* InP (indium monophosphide) (space group F-43m), recoil event initiated on the phosphorus sublattice, PKA coordinated by 4 In, 144-atom supercell, 0 K, recoil about 3° off [110] and 33° from the direction to a bonded neighbor, impact parameter 0.2 Å with the P atom 4.2 Å ahead, single trajectory, PKA energy 17.2 eV: r2SCAN molecular dynamics residual In vacancy count 0.00, residual P vacancy count 1, final count of defect atoms (interstitials + shifted atoms + antisites) 2, like-atom replacement count 0.00, final distance of the primary recoil atom from its original lattice site 5.3 Å